Calculated properties

| compound | symmetry | method | real part of the dielectric constant at a wavelength of 633 nm | dielectric loss factor ε″ at 633 nm wavelength |
|---|---|---|---|---|
| PdTe2 | Pnnm, #58 | r2SCAN+rVV10 | -6.8 | 15 |
| Sr4BiAs2 | I-42d, #122 | r2SCAN+rVV10 | 6.4 | 0.24 |
| AgAu4In | C2/m, #12 | r²SCAN | -15 | 8.4 |
| SrAg2InS4 | I-42m, #121 | r²SCAN | 6.4 | 0.99 |
| MnFe | Imma, #74 | r²SCAN | -4.1 | 24 |
| Nb4InC2Bi | P-6m2, #187 | r²SCAN | -1.0 | 21 |
| BaMg2Si | P4/nmm | r²SCAN | 7.0 | 23 |
| Y2Ir4CuSi3 | P-4m2, #115 | r²SCAN | -0.20 | 24 |
| Hf2ZrNi2 | P4/mbm, #127 | r²SCAN | -6.5 | 20 |
| Y4RuPt3 | P4/mmm, #123 | r²SCAN | -6.0 | 13 |
| Pt6Cu5Ge | Cmmm, #65 | r²SCAN | -3.9 | 20 |
| La2NiPdP2 | P-6m2, #187 | r²SCAN | 8.3 | 12 |
| SrCa2Ag2Sn2 | R-3m, #166 | r²SCAN | 18 | 23 |
| VNiAl | Cmcm, #63 | r²SCAN | 2.1 | 22 |
| Sr2InBi2 | Cmc21, #36 | r2SCAN+rVV10 | 15 | 15 |
| BaPd5As3 | Cmcm, #63 | r²SCAN | -3.4 | 19 |